Computed values

compound	space group	system	theory	remark	result
Al(CH3)3 adsorbed on the (110) face of NiAl terminated by both aluminum and nickel and already bearing 22.4 nickel adatoms per square nanometer	-	lateral cell area: 0.94 nm²	optB88-vdW//rev-vdW-DF2	the same calculation in rev-vdW-DF2 missed its lab check on clean surfaces; the surface itself rearranges; the program warned about an electronic state; the layer rearranges into a higher form than its reference, and a lower one may exist; an adsorbed state may be short-lived	adsorption energy (negative if bound) -2.37 eV; change in adsorption energy from the clean surface (positive if weaker) -1.44 eV
half-monolayer (2×1) phase of O in triply coordinated sites on Mo(110)	-	surface Mo atom (bonded to 2 O and 10 Mo, and to I of the adsorbate; 1.0 Å below the adsorbate-free surface's top heavy atom; one of 2 alike) beside reacted SiH2I2 (split into SiH2 (on O) and 2 × I (on Mo)), adsorbate coverage of 0.89 per nm²	r2SCAN ΔSCF on r2SCAN+rVV10 geometries	its lab check passed, but had no case like this; other products may be lower	core-level Mo 3d5/2 binding energy (from the Fermi level, calibrated to one measured line) 228.24 eV; core-level Mo 3d5/2 binding-energy shift (relative to the substrate's own line) 0.35 eV; initial-state part of the Mo 3d5/2 shift (relative to the substrate's own line) 0.51 eV; final-state (screening) part of the Mo 3d5/2 shift (relative to the substrate's own line) -0.16 eV
amorphous HfO2 with 6.7 OH per nm²	-	inhibitor layer of methoxytrimethylsilane (bound by SiMe3(OMe) + H* → SiC3H9* + CH4O), 1.19 nm² cell	ωB97M-V//r2SCAN+rVV10	r2SCAN+rVV10 missed its lab check on layers' densities and losses; one patch of a glass that a learned potential made	saturation coverage (until sites run out or further molecules gain over 0.5 eV less than the first) 3.3 molecules per nm²
(0001)-oriented α-Al2O3 with a bare surface	-	band of the rock of CH3 bonded to N (the 2nd highest in wavenumber of 3 such; one mode per cell) at the reacting site after the step SiMe3(NMe2) → SiMe3* + NMe2*, A_cell = 1.4 nm²	PBEsol	not checked against measurements; the product may have lower forms	infrared intensity (per cell, field normal to the surface) 2.7 km/mol
gas-phase dissociative electron attachment e⁻ + tBuCHO → CH3C(CH2)(CH3)CHO⁻ (rearranged) + H	-	parent molecule: 2,2-dimethylpropanal	PBE0-D3(BJ)//ωB97X-D3(BJ)	not checked against measurements	thermochemical threshold energy at 0 K 3.06 eV
the transition state of the gas-phase abstraction Si(CH3)3(N(CH3)2) + CH3 → Si(CH2)(CH3)2(N(CH3)2) + CH4	-	doublet path	ωB97X-D3(BJ)	-	C-H distance (breaking bond) 1.31 Å; C-H Mayer bond order (breaking bond) 0.52; C-H distance (forming bond) 1.38 Å; C-H Mayer bond order (forming bond) 0.51
perovskite SrTiO3 with 1 In and 1 Ta both substituting for Ti per 4 formula units	-	lowest-energy configuration found, zero stress, space group P1	DD-PBE0 on r2SCAN+rVV10 geometries	not checked against measurements	calculated band gap 4.17 eV
T-phase (P4mm) PbTiO3 (001) layer between two grounded Cr (001) contacts	-	single-domain TiO2-terminated slab, 17 cation layers thick, bcc Cr constrained to the slab's in-plane lattice, abrupt contacts	r2SCAN+rVV10	this method missed its lab check; carriers spilled into the film in r2SCAN+rVV10, so barriers and fields reflect a pinned band edge, not the interface; includes any change in the interface's bonding	change in the electron barrier on polarization switching (pointing away from the electrode minus toward it) 0.55 eV; change in the electron barrier on polarization switching (pointing away from the electrode minus toward it, scaled to a thick film) 0.63 eV; effective screening length 0.030 Å
amorphous H12Si108 (a-Si:H, 10 at.% H)	-	reaction Si-H + HF → Si-F + H2 of one molecule with one Si-H bond, at one 1.49 Å bond picked as typical, with the attacked Si bonded to 2 H and 2 Si, and the leaving H to 1 Si	r2SCAN on r2SCAN+rVV10 geometries	barely checked against measurements; a learned potential made the glass; probably about 0.2 eV too low, to judge by coupled cluster on molecules	activation barrier (from the molecule's lowest state beside the bond) 0.99 eV
cubic RuAl (ruthenium monoaluminide)	Pm-3m, cubic	(6 -1 1) free surface, unreconstructed, vicinal to Al-ended (100), third lowest-energy edge termination in PBEsol at midway chemical potentials, whose least coordinated atom is Al with 7 neighbours, with 1 fewer Al atom per period than the crystal and its terraces would have	r2SCAN+rVV10 on rescaled PBEsol geometries	not checked against measurements; run without spin, though a magnetic state lies lower	work function 3.86 eV
TS1 (aqueous Si–N cleavage by OH⁻, Si(NH2)3-N(CH3)SiH3 cluster model of SiCN)	-	3 further explicit waters, etchant at 1 mol/L, associative path; at this point: Si-O forms	B3LYP-D4/C-PCM	-	Si-N distance (bond to the leaving group) 1.774 Å; magnitude of the imaginary frequency 141 cm-1; Si-O distance (forming bond) 2.474 Å; angle between the forming bond and the bond to the leaving group 178 degrees
amorphous mixed oxide of indium, gallium and zinc in the atomic proportions 1:2:1	-	Ga atom (with a share of the trapped electrons; neighbours O at 1.90, 1.90 and 1.91 Å; nearest metal In at 2.68 Å; 1.75 Å from the defect) at an O vacancy holding one H (charge -1; as H on metal; the missing O was bonded to 1 In and 2 Ga; nearest metals In at 1.6 Å, Ga at 1.7 Å, Ga at 2.0 Å, Zn at 3.4 Å and In at 3.8 Å)	r2SCAN	not checked against measurements; a learned potential made the glass; metals trap two of the electrons, and in HSE06 such forms are almost never as stable as charge +1; without the cell's charged background, about 0.2 eV higher per unit of positive charge; with the core hole its sign may differ	initial-state Ga 1s binding-energy shift (relative to its element's mean in the defect-free film) 0.08 eV; initial-state Ga 1s binding-energy shift (relative to the same atom without the defect) -0.03 eV
GaI⁺ + O + 2e⁻ channel in electron ionization of gaseous GaOI	-	-	PBE0-D3(BJ)//ωB97X-D3(BJ)	not checked against measurements	thermochemical threshold energy at 0 K 12.11 eV
LuSi	Cmcm	Si vacancy	PBEsol	the same calculation in r2SCAN missed its lab check on diffusion in compounds; a lower path may exist	migration barrier (along a) 4.20 eV; activation energy of diffusion, formation plus migration (along a, stoichiometric crystal at 300 °C) 6.47 eV; migration barrier (along b) 4.34 eV; activation energy of diffusion, formation plus migration (along b, stoichiometric crystal at 300 °C) 6.61 eV
a 6-atom Sb cluster on monolayer WSe2	-	lowest form found, unreacted with the surface	PBEsol	the same calculation in r2SCAN+rVV10 missed its lab check	binding energy per atom against isolated adatoms (positive if bound) 2.41 eV; energy to detach one atom as an isolated adatom 2.96 eV; binding energy per atom against free atoms (positive if bound) 2.65 eV; energy to split into adsorbed clusters of 4 and 2 atoms 1.47 eV; energy to split into adsorbed clusters of 3 and 3 atoms 2.86 eV
GeS2 glass	-	reaction S-S + HF → S-F + H-S of one molecule with one S-S bond, at one 2.02 Å bond picked for a low product and as typical, with the attacked S bonded to 1 S and 1 Ge, and the leaving S to 1 S and 1 Ge at an angle of 105° to the bond	rev-vdW-DF2 on r2SCAN+rVV10 geometries	not checked against measurements; a learned potential made the glass	energy of the molecule beside the bond before it reacts (relative to the free gas and the empty glass) -0.36 eV
single Ca atom inserted into an amorphous SiCN:H network with 39 at.% H	-	defect charge +2, EF at mid-gap, mean over cells (lowest-energy site in each)	PBEsol on r2SCAN geometries	not checked against measurements; the glass is a bond-switching model; the glass settled further in some cells	solution energy (against bulk Ca) 0.08 eV; solution energy (against a free Ca atom) -2.03 eV
polycrystalline CsCl-type IrAl interconnect with a 2 nm non-conducting liner	-	trench depth = 2 × width, 295 K, diffuse wall scattering, grains as long as the line is wide	LAK + a Boltzmann-Landauer line model	not checked against measurements; some of the line model's inputs missed their lab checks; the grain boundaries' resistance may not be converged	resistance per length (10 nm wide trench) 19000 Ω/μm; resistance per length (15 nm wide trench) 3750 Ω/μm; resistance per length (20 nm wide trench) 1340 Ω/μm; resistance per length (50 nm wide trench) 69.5 Ω/μm
decomposition of adsorbed BHN(C(CH3)(NCH3))(CH3) to adsorbed BN(C(CH3)(NCH3))(CH3) and adsorbed H over Ru(10-15)	-	-	harmonic transition-state theory on optB88-vdW//rev-vdW-DF2	the same calculation in rev-vdW-DF2 missed its lab check on barriers	log10 of the backward rate constant in s⁻¹ (300 °C, per site at unit coverages) 7.5
orthorhombic PdSi (palladium monosilicide)	Pnma, orthorhombic	antisite–interstitial pair (Si_Pd + Pd_i), most stable of the geometries considered	r2SCAN + dilute-defect thermodynamics	not checked against measurements	effective (Arrhenius) formation energy at 300 °C (stoichiometric crystal) 2.47 eV; effective (Arrhenius) formation energy at 300 °C (0.2 at.% excess Pd) 3.28 eV; effective (Arrhenius) formation energy at 300 °C (0.2 at.% excess Si) 1.74 eV
alpha-quartz SiO2	P3221	Ge on Si's site next to interstitial H, charge -1, C1 symmetry, local vibrational mode: the highest of 2, mainly a stretch of O-H	HSE06 at r2SCAN's lattice	the structure may be metastable in r2SCAN; rough, as the stretch pulls hard on its neighbours	harmonic wavenumber 3386 cm-1
Ta(NtBu)(NEt2)3 adsorbed on Si(100)-(2×1), with one OH and one H on each dimer, and every OH on the same side of the row	-	undissociated, 0.42 molecules/nm²	r2SCAN+rVV10	at best metastable, as a reacted form is lower in r2SCAN+rVV10	net Bader charge on the adsorbate 0.05 e; vacuum level shift on adsorption -0.32 eV
single oxygen vacancy with 2 extra H near the amorphous SiO2/amorphous InGaZnO4 heterointerface (model 2)	-	distance from interface 1 into the amorphous InGaZnO4: 3.2 Å	HSE06	one site in one model; a nearby site is lower; a lower state of another sort isn't counted; a lower structure may be missing; the passivant doesn't stay bonded at the defect; the defect moves or rebonds away from this site; an unsure charge correction; its depth differs with its charge; not checked against measurements	binding energy (positive if bound) relative to 2 free H atoms (Fermi level at the VBM of amorphous InGaZnO4) 11.68 eV; binding energy (positive if bound) relative to 2 free H atoms (Fermi level at mid-gap of amorphous InGaZnO4) 9.05 eV
wurtzite beryllium monoxide	-	point defect H(O), in the q = +1 charge state	r2SCAN	-	displacement of H from the lattice site 0.03 Å